Simulation summary

Task: estimate the r²SCAN+rVV10 result for CsNa2CrS4 (I-42m, no. 121).
Answer: conduction-band effective mass 1.90 m_0

Q: What does r²SCAN+rVV10 give for C14H18BrNO3S (P-1, no. 2)?
A: The conduction-band effective mass is 10.00 m_0.

Task: estimate the r²SCAN+rVV10 result for MgSb2Te4 (C2/m).
Answer: conduction-band effective mass 0.17 m_0

Q: What does r²SCAN+rVV10 give for C20H20N4 (P-1)?
A: The conduction-band effective mass is 9.20 m_0.

Q: What does r²SCAN+rVV10 give for C14H15N3O3 (P-1, no. 2)?
A: The conduction-band effective mass is 2.00 m_0.

Q: What does r²SCAN+rVV10 give for C14H14N2O3 (P-1, no. 2)?
A: The conduction-band effective mass is 3.90 m_0.

Q: What does DFT (r2SCAN) give for Na3Cm2(BO3)3 (Amm2)?
A: The conduction-band effective mass is 0.56 m_0.

Q: What does DFT (r2SCAN) give for Rb3AcTa2O8 (P-3m1, no. 164)?
A: The conduction-band effective mass is 0.50 m_0.

Task: estimate the DFT (r2SCAN) result for Fr3RbTe2O8 (P-3m1, no. 164).
Answer: conduction-band effective mass 0.51 m_0

Task: estimate the r²SCAN+rVV10 result for SeS (C2, no. 5).
Answer: conduction-band effective mass 0.72 m_0

Q: What does r²SCAN+rVV10 give for Li2TlBiCl6 (R-3, no. 148)?
A: The conduction-band effective mass is 1.00 m_0.

Task: estimate the r²SCAN+rVV10 result for Na2AgSb (Cmcm).
Answer: conduction-band effective mass 0.40 m_0

Task: estimate the DFT (r2SCAN) result for parageorgbokiite (Cu5O2(SeO3)2Cl2).
Answer: conduction-band effective mass 16.00 m_0

Q: What does r²SCAN+rVV10 give for CuSe2Br (P2_1/c, no. 14)?
A: The conduction-band effective mass is 1.10 m_0.

Task: estimate the DFT (r2SCAN) result for Lu2GeO5 (P2_1/c, no. 14).
Answer: conduction-band effective mass 0.44 m_0

Task: estimate the r²SCAN+rVV10 result for Zn4TeSe3 (P-43m).
Answer: conduction-band effective mass 0.14 m_0

Q: What does DFT (r2SCAN) give for CaPdVO5 (P-1)?
A: The conduction-band effective mass is 0.61 m_0.

Q: What does DFT (r2SCAN) give for Mn2SiSe4 (Pnma)?
A: The conduction-band effective mass is 0.69 m_0.

Q: What does r²SCAN+U give for SrWF6 (R-3, no. 148)?
A: The conduction-band effective mass is 29.00 m_0.

Task: estimate the r²SCAN+rVV10 result for alpha-PbO (P4/nmm).
Answer: conduction-band effective mass 0.34 m_0

Q: What does DFT (r2SCAN) give for In2GaF5 (P4/mmm, no. 123)?
A: The conduction-band effective mass is 0.74 m_0.

Q: What does r²SCAN+rVV10 give for Sr5CaS6 (C2/m, no. 12)?
A: The conduction-band effective mass is 0.42 m_0.

Q: What does r²SCAN+rVV10 give for ZrBr2Cl2 (P2/c, no. 13)?
A: The conduction-band effective mass is 4.20 m_0.

Q: What does r²SCAN+rVV10 give for C9H14N4O4 (P2_1, no. 4)?
A: The conduction-band effective mass is 12.00 m_0.

Task: estimate the r²SCAN+U result for PbFe2(SeO3)4 (P1, no. 1).
Answer: conduction-band effective mass 31.00 m_0

Task: estimate the DFT (r2SCAN) result for inverse spinel CuGa2O4 (P4_122, no. 91).
Answer: conduction-band effective mass 14.00 m_0

Task: estimate the r²SCAN+rVV10 result for CaSeO4·2H2O (C2/c, no. 15).
Answer: conduction-band effective mass 0.64 m_0

Q: What does r²SCAN+rVV10 give for C13H10Cl2N2O (P-1, no. 2)?
A: The conduction-band effective mass is 11.00 m_0.

Q: What does DFT (r2SCAN) give for LaCu3Se3 (R-3)?
A: The conduction-band effective mass is 0.88 m_0.

Task: estimate the r²SCAN+rVV10 result for SrTeSe2 (Pm, no. 6).
Answer: conduction-band effective mass 0.29 m_0

Task: estimate the DFT (r2SCAN) result for MgIn2F4 (I4/mmm, no. 139).
Answer: conduction-band effective mass 0.41 m_0

Task: estimate the DFT (r2SCAN) result for NaYCdF6 (P3, no. 143).
Answer: conduction-band effective mass 0.61 m_0